Computed values

compound & space group & theory & calculated band gap [eV] \\
\hline
rhombohedral Sc2MgO & R3m & r2SCAN+D3(BJ) & 0.00 \\